First-principles data

When the reaction O-H* + Si2Cl6 → O-Si(SiCl3)Cl2* + HCl (first ligand exchange; SiCl3 = trichlorosilyl) on AlN(10-10), with one OH on each top Al and one H on each top N (0.93 nm² cell) is calculated with transition-state theory on HSE06-D3(BJ)//r2SCAN+rVV10 (remark: r2SCAN+rVV10 missed its lab check on barriers; a barrierless path may exist; a lower path may exist), the log₁₀ of the first-order rate constant for reaction from the adsorbed state, in s⁻¹, at 300 °C is 8.0 and the log₁₀ of the first-order rate constant for reaction from the adsorbed state, in s⁻¹, at 400 °C is 8.5.
When the reaction CH2C* → CH2* + C* on Si/Ti-terminated Ti5Si3(0001) is calculated with harmonic transition-state theory on optB88-vdW//rev-vdW-DF2 (remark: the same calculation in rev-vdW-DF2 missed its lab check on barriers; the program warned about an electronic state; an adsorbed atom has sunk below the surface), the log10(k_1/s⁻¹), forward step, T = 200 °C is 12.3, the log10(k_1/s⁻¹), forward step, T = 300 °C is 12.5, the log10(k_1/s⁻¹), forward step, T = 400 °C is 12.7 and the base-10 logarithm of the per-site reverse rate constant in s⁻¹ at 300 °C and unit coverages is -11.0.
We ran rev-vdW-DF2 on an ordered monolayer of the aminosilane C15H35NOSi (O-H* + R-SiMe2(NMe2) → O-SiMe2R* + HNMe2, R = 11-hydroxyundecyl) on 4H-SiC(0001) surface with 1 ML OH (one per outermost Si atom) (3.05 × 10¹⁴ molecules/cm², 1 per cell) (remark: not checked against measurements; on the hexagonally stacked one of this polytype's two terraces) and found that its average reaction energy per adsorbate (uncoated surface and gas as reference, negative = favourable) is -0.93 eV and its monolayer formation energy per unit area from the uncoated surface and the gas (negative if favourable) is -2.9 eV/nm².
When Cl adsorbed on clean Au(111), coverage 13.7 nm⁻² (surface unit cell of 0.87 nm²) is calculated with r2SCAN+rVV10 (remark: a rebuilt layer, which a real surface needn't reach), the mean net Bader charge before modification, lifted surface Au atoms bonded to 4 added Cl atoms is -0.04 e and the average Bader charge after modification on lifted surface Au bonded to 4 added Cl is 0.83 e.
We ran DD-r2SCAN on a mercury substitutional on aluminum in corundum (aluminum oxide) (N↑ − N↓ equivalent to 0 μB at q = -1 and 1 μB at q = -2) and found that its (2-/-) CTL above the VBM is 8.52 eV and its (2-/-) CTL below the CBM is 1.63 eV.
When the reaction O-H* + O-Cu(hfac)* → (O)2Cu* + Hhfac (later ligand exchange; following O-H* + Cu(hfac)2 → O-Cu(hfac)* + Hhfac; the grafted Cu is bonded to one O and one OH of the surface) on amorphous SiO2 with 4.1 OH per nm² (1.45 nm² cell) is calculated with ωB97M-V//r2SCAN+rVV10 (remark: not checked against measurements; may be largely strain; one patch of a glass that a learned potential made), the reaction energy with products at infinite separation is 1.84 eV, the reaction energy with products still adsorbed is 0.92 eV and the E_des (product) is 0.93 eV.
When the aqueous cleavage of the Si-N bond of Si(NHSiH3)2(OH)-NHSiH3 (a cluster model of silicon nitride) by H3PO4 (3 further explicit waters, etchant at 1 mol/L, associative path) is calculated with ωB97M-V/SMD//B3LYP-D4 (remark: this method missed its lab check), the ΔE_elec of the first intermediate (adduct) vs. separated reactants is -78.4 kJ mol⁻¹ and the electronic energy of the second saddle point (Si-N breaking) relative to the separated-reactant asymptote is -62.5 kJ mol⁻¹.
We ran r2SCAN with semicore states on an O atom (bonded to 3 In and 1 Ga at 2.03 to 2.18 Å) in non-crystalline In-Ga oxide of metal composition In:Ga = 2:1 (sample 6, generated by quenching, no defect introduced) (remark: such values missed their lab check; a learned potential made the glass) and found that its ¹⁷O quadrupolar coupling constant C_Q is 3.14 MHz.
We ran ωB97M-V/C-PCM//B3LYP-D4 on the aqueous cleavage of the Si-Si bond of Si(OH)3-Si(SiH3)(GeH3)2 (a cluster model of SiGe) by HF2⁻ (3 further explicit waters, etchant at 1 mol/L, associative path) (remark: this method missed its lab check) and found that its Gibbs free energy of the reactant complex relative to the separated reactants at 25 °C is 11.0 kJ mol⁻¹, its free energy of the Si–F bond-forming transition state TS1 relative to the isolated reactants at 25 °C is 53.2 kJ mol⁻¹, its free energy of intermediate 1 (adduct) at 25 °C with respect to the separated reactants is 27.6 kJ mol⁻¹, its ΔG(TS2, Si–Si cleavage) vs. separated reactants at 25 °C is 35.5 kJ mol⁻¹, its Gibbs free energy of the second intermediate (bond cleaved, new group on the central atom) relative to the separated reactants at 25 °C is -0.3 kJ mol⁻¹ and its Gibbs energy ΔG of transition state 3 (hydrogen transfer step) with respect to infinitely separated reactants at 25 °C is 17.2 kJ mol⁻¹.
When the reaction C=C + HCl → C(Cl)-CH of one molecule with one C=C bond in hydrogenated amorphous carbon (a-C:H) with 36% H (modelled as C96H54) (at one 1.37 Å bond picked for a low product, with the attacked C bonded to 1 H and 2 C, and the double bond's other C to 3 C at angles of 108° and 127° to the bond) is calculated with r2SCAN on r2SCAN+rVV10 geometries (remark: not checked against measurements; the glass is a bond-switching model; other bonds change too; the molecule is no longer intact at the start), the encounter complex energy relative to the infinitely separated molecule and glass is -0.88 eV.
We ran DD-RSH-CAM on a vanadium substitutional on cadmium in cadmoselite (cadmium selenide) (remark: this method missed its lab check) and found that its maximum stable charge state, q_max is 1 e and its lowest stable defect charge state is 0.00 e.
We ran harmonic transition-state theory on RPBE//rev-vdW-DF2 on Ni(CH2CHCH2)2(ad) → Ni(CH2CHCH2)(CH2CHCH)(ad) + H(ad) on Al/Ni-terminated NiAl(110) precovered with CH3CH(CH2)CH3 at 2.1 × 10¹⁴ cm⁻² (0.94 nm² surface supercell) (remark: may be too fast, as any rise to the separated fragments isn't counted; the reactant is unbound in this method, so this means little) and found that its log10(k_1/s⁻¹), forward step, T = 200 °C is 11.7, its log10(k_1/s⁻¹), forward step, T = 300 °C is 12.0 and its log10(k_1/s⁻¹), forward step, T = 400 °C is 12.2.
We ran r2SCAN meta-GGA on Os migration by the interstitial mechanism in TiC (space group Fm-3m) (remark: not checked against measurements) and found that its migration barrier in all three dimensions is 1.05 eV and its solution energy at the highest saddle point, relative to bulk Os is 9.98 eV.
When the aqueous cleavage of the Si-O bond of Si(CH3)2(OH)-OH (a cluster model of a low-k organosilicate) by water (3 further explicit waters, in pure water, associative path) is calculated with PBE0-D3(BJ)/SMD//B3LYP-D4 (remark: this method missed its lab check; the change with temperature is unreliable), the per-bond log10 TST rate (rate in s⁻¹) in water alone at T = 80 °C is -8.3 and the per-bond log10 TST rate (rate in s⁻¹) in water alone at T = 160 °C is -6.1.
When wurtzite GaN with Be on 25% of the cation sites and Zr on 25% of the cation sites (stress-free, one quasi-random Ga24Be12Zr12N48 cell, uniform polarization reversal through the layered hexagonal structure) is calculated with HSE06 on r2SCAN+rVV10 geometries, the calculated band gap (at the transition state) is 1.96 eV.
When the loss of one O atom from adsorbed CF3C(O)2CC(CF3)O to the Ir(100) surface, leaving CF3C(O)CC(CF3)O* and O* is calculated with optB88-vdW//rev-vdW-DF2 (remark: not checked against measurements), the ΔE_rxn (species adsorbed separately) is -0.57 eV.
When volume diffusion of iron in copper is calculated with r2SCAN meta-GGA (remark: this method missed its lab check), the total activation energy for diffusion is 1.94 eV.
We ran HSE06 hybrid DFT on the argon interstitial in calcium fluoride (space group #225) and found that its Ar–F nearest-neighbour bond length for charge 0 is 2.51 Å.
We ran PBEsol on rescaled r2SCAN geometries on a free-standing 0.48 nm thick (110) film of AlSc (space group #221) (2-layer slab) (remark: not checked against measurements) and found that its energy ΔE above the bulk crystalline phase (T = 0 K) is 0.693 eV per atom and its energy relative to bulk, normalised to the nominal surface area (T = 0 K) is 1.40 J/m².
We ran r2SCAN+rVV10//rev-vdW-DF2 on the reaction 4 HfCpCl3(g) + 4 SiH2I2(g) → HfSi2(s) + 3 HfCl4(g) + 2 SiI4(g) + 10 C2H2(g) + 4 H2(g) (remark: this method missed its lab check, putting depositions too far uphill) and found that its reaction energy (electronic) is 26.31 eV, its reaction free energy at 200 °C with each gas at 1 bar is 17.49 eV, its reaction free energy at 300 °C with each gas at 1 bar is 15.88 eV and its reaction free energy at 400 °C with each gas at 1 bar is 14.26 eV.
When an O atom (bonded to 1 In and 2 Ga; to 2 In and 2 Ga without the defect; 3.63 Å from the defect) at interstitial H (charge -1; as a hydroxyl; nearest metals Zn at 2.5 Å, In at 2.7 Å, In at 2.8 Å, In at 3.0 Å and Zn at 3.1 Å) in amorphous 2:1:2 indium-gallium-zinc oxide is calculated with LAK on r2SCAN geometries (remark: such values missed their lab check; a learned potential made the glass; metals trap two of the electrons, and in HSE06 such forms are almost never as stable as charge +1; includes a lasting rearrangement of the glass), the ¹⁷O quadrupolar coupling constant C_Q is 4.35 MHz.
When diffusion of subsurface O toward the Si/Ti-terminated TiSi(210) surface (axes b < c < a, the most weakly bound atom of an adsorbed layer of 10.3 O atoms/nm² (10 per cell), with the others left on the surface, from its most stable site 2.15 to 4.3 Å deep to that up to 2.15 Å deep) is calculated with BEEF-vdW + harmonic transition-state theory on rescaled rev-vdW-DF2 geometries and vibrations (remark: not checked against measurements), the log₁₀ k (T = 200 °C, k in s⁻¹) is 6.6, the log₁₀ k (T = 300 °C, k in s⁻¹) is 7.7 and the log₁₀ k (T = 400 °C, k in s⁻¹) is 8.4.
When Ge–O scission in GeH3-OH(aq) by F⁻(aq) (extra explicit waters: 3, etchant: 1 M, mechanism: associative) is calculated with ωB97M-V/SMD//B3LYP-D4 (remark: this method missed its lab check), the electronic energy of the product complex relative to the isolated reactants is 32.6 kJ mol⁻¹.
We ran r2SCAN meta-GGA on a Ga atom (bonded to 4 O; 3.13 Å from the defect) at interstitial H (charge -1; as a hydroxyl; nearest metals Ga at 2.6 Å, Ga at 2.7 Å, Ga at 2.8 Å, Ga at 2.9 Å and Ga at 3.0 Å) in amorphous In-Ga oxide (In:Ga = 1:5) (remark: not checked against measurements; a learned potential made the glass; metals trap two of the electrons, and in HSE06 such forms are almost never as stable as charge +1; includes a lasting rearrangement of the glass; without the cell's charged background, about 0.2 eV higher per unit of positive charge; with the core hole its sign may differ) and found that its initial-state gallium 1s core-electron binding energy minus its mean value in the film without defects is 0.41 eV and its Ga 1s binding energy shift without final-state effects, relative to the same atom in the absence of the defect is 0.27 eV.